Simulation summary

formula  system  functional  remark  lower limit of log10 of the uptake-rate ratio Co(0001)/SiOCH at 250 °C  lower limit of log10 of the uptake-rate ratio Co(0001)/SiOCH at 350 °C  upper limit of the log10 uptake-rate ratio Co(0001)/SiOCH at 250 °C  upper limit of the log10 uptake-rate ratio Co(0001)/SiOCH at 350 °C
bare Co(0001) against SiOCH (modelled by methylated amorphous SiO2 with 2.8 Si-CH3 and 1.4 OH per nm²)  initial uptake of tricarbonyl(trimethylenemethane)ruthenium after the inhibitor bis(dimethylamino)dimethylsilane (100 Pa; a layer with a one-molecule gap in each cell wherever it stays, which leaves Co(0001) and SiOCH with none), p_precursor = 10 Pa  transition-state theory on rev-vdW-DF2//r2SCAN+rVV10 (no better than guessing on published processes)  this method missed its lab check on sticking probabilities; first steps on ideal surfaces, not a film's selectivity; one patch of a glass that a learned potential made; the limits are for a further step that takes 1 s or no time; the slab may have a lower form; this approach missed its lab check on selectivity; uptake on Co(0001) may be too high; uptake on SiOCH may be too low  9.9  9.0  12.3  13.1